Crystal; Symmetry; Case; Theory; Remark; Result
CoYb₃(100) surface; Pnma; slab thickness = 7.1 Å; DFT-PBEsol; -; surface energy 0.8 J/m2
As₂Ga₃P; P3m1; -; hybrid DFT (HSE06); -; "calculated largest energy gap near the Fermi level 1.789 eV; calculated HOMO-LUMO gap 1.789 eV"
AuBi; Fddd; -; r2SCAN+SOC; doubtful; density of states N(E) averaged over approximately E_F ± 0.2 eV 0.453 states/eV per atom
BiGaIn₂S₆(010) surface; P2₁/m; slab thickness = 3.8 Å; DFT-PBEsol; -; surface energy 0.2 J/m2
CuFe₂HfZr; Cc; -; PET-OMat-S (machine-learned potential); -; volume per atom 15 Å³ per atom
AgBaMg₂Si; I4mm; neutral Si_Mg, 25-atom supercell, referenced to the pure elements; r2SCAN+SOC; doubtful: it includes the strain energy of another functional's geometry; formation energy 0.4 eV
Nb5WC3N3; P3m1; neutral N vacancy (site 1 of 3), 48-atom cell, from the pure elements; PET-OMAD-S (machine-learned potential); -; formation energy 3.5 eV
Bi₂CdO₆Pb; R3; P_O (site 1 of 2), 1 out of 24; DFT (LDA); -; calculated HOMO-LUMO gap 0.250 eV